First-principles data

- RhIrP [F-43m]: r2SCAN shear modulus 101 GPa, Young's modulus 270 GPa
- FePSc [P-62m]: r2SCAN bulk modulus 128 GPa
- Mg3O2Sc9 [P-3m1]: r2SCAN formation energy -0.92 eV/atom
- Cl2Se3Zn4 [P2_1]: HSE06 calculated least direct gap 2.63 eV
- CrF6K2Li [Fm-3m]: r2SCAN+U volume 12.5 Å³/atom
- Au2N2Zr3(0001) surface [R-3m]: r2SCAN work function 3.72 eV
- LiO4Pd3(001) surface [Pmmm]: r2SCAN adsorption energy of O by r2SCAN 3.58 eV
- C5TiW4(10-11) surface [P-6m2]: r2SCAN surface energy 3.58 J/m2